DFT results

formula; case; method; remark; quadrupole coupling C_Q of ¹¹⁵In [MHz]; field-gradient asymmetry η
amorphous InGaZnO4; "In atom (bonded to 5 O and 1 H; to 6 O without the defect; 1.92 Å from the defect) at an O vacancy holding one H (charge +1; as H on metal; the missing O was bonded to 1 In, 1 Ga and 2 Zn; nearest metals Zn at 2.1 Å, Ga at 2.1 Å, In at 2.1 Å, Zn at 2.3 Å and Zn at 3.3 Å)"; r²SCAN; "such values missed their lab check, which had only other elements; a learned potential made the glass; the sign means little, as η is near 1"; -128; 0.92